{"compound": "tetragonal PdMoTi₂", "space_group": "P4/mmm, #123", "system": "Cr incorporated on the Mo sublattice (Cr_Mo), substitution level 1/8", "method": "SevenNet-0 (machine-learned potential)", "substitution energy E_sub [eV]": 0.2}
{"compound": "orthorhombic NbK₃O₂S₂ (1 1 0) surface", "space_group": "Fmm2, #42", "system": "d_slab = 13.7 Å", "method": "DFT-HSE06", "VBM depth below vacuum [eV]": 5.9}
{"compound": "W₃GeSi₅", "system": "(110)-oriented film, ~9 Å thick, outermost Ge replaced by Pt", "method": "DFT-r2SCAN", "mean density of states in a window of roughly ±0.2 eV centred on EF [states/eV per atom]": 0.429}
{"compound": "4H-SiC (101̄0) surface", "space_group": "P6₃mc, #186", "system": "8.0 Å film with H-terminated surfaces", "method": "DFT-HSE06", "electron affinity χ [eV]": 1.8}
{"compound": "monoclinic ordered GaTe₀.₃₇₅Se₀.₆₂₅", "space_group": "Cm, #8", "method": "r2SCAN+rVV10", "formation energy [eV per atom]": -0.6}
{"compound": "FeCu3O6", "space_group": "Cmmm", "system": "F substituting for O (4-fold site), 1 in 18", "method": "DFT-r2SCAN", "remark": "not the ground state; doubtful", "mean density of states in a window of roughly ±0.4 eV centred on EF [states/eV per atom]": 0.290, "degree of spin polarisation around EF [%]": -43.04, "net spin magnetisation per cell [μB]": 20}
{"compound": "hexagonal Al₃NiTa₂", "space_group": "P6₃/mmc, #194", "method": "PET-OMat-S (machine-learned potential)", "Voigt–Reuss–Hill shear modulus [GPa]": 117.2, "Young's modulus (Voigt–Reuss–Hill average) [GPa]": 285.4, "elastic tensor component C11 [GPa]": 317.2, "elastic tensor component C12 [GPa]": 74.21, "elastic tensor component C13 [GPa]": 99.27, "elastic tensor component C33 [GPa]": 338.4}
{"compound": "rhombohedral Pd₃Ir₂ (101̄1) surface", "space_group": "R3̄m, #166", "system": "d_slab = 4.7 Å", "method": "DFT-PBEsol", "work function φ [eV]": 5.3}
{"compound": "cubic InTa₃", "space_group": "Pm3̄n, #223", "system": "neutral antisite In on the Ta sublattice (In_Ta), 32-site supercell", "method": "DFT-PBEsol", "mean density of states in a window of roughly ±0.4 eV centred on EF [states/eV per atom]": 1.005}
{"compound": "SrRhIrGe2", "space_group": "I-4m2", "system": "neutral Ge vacancy, 25-atom cell, from the pure elements", "method": "DFT-r2SCAN", "formation enthalpy [eV]": 3.1}
{"compound": "monoclinic Al₉In₂GeAs₂Sb₁₀", "space_group": "Cm, #8", "system": "distant pair", "method": "PBEsol+D3", "remark": "doubtful: it includes the strain energy of another functional's geometry", "pair interaction energy E_int (negative values indicate attraction) [eV]": 0.134}
{"compound": "tetragonal TiSc₄As₅ (1 0 0) surface", "space_group": "I4/m, #87", "system": "d_slab = 8.4 Å", "method": "DFT-PBEsol", "work function φ [eV]": 4.1}